Crystal; Symmetry; System; Functional; Remark; Energy relative to the Cm ordering [meV per atom]
HfZrS2Se2; #156; -; DFT (LDA); doubtful: it includes the strain energy of another functional's geometry; 0.032
AlGa3TeSeS2; #1; P1 order with 0% unlike pairs; DFT (LDA); doubtful: it includes the strain energy of another functional's geometry; 28.28
Sb4O2S2TeSe; P-1; P-1 order with 100% unlike pairs; rev-vdW-DF2; -; 1.019
Cu3AsS3Se; #40; -; WC; doubtful: it includes the strain energy of another functional's geometry; 2.837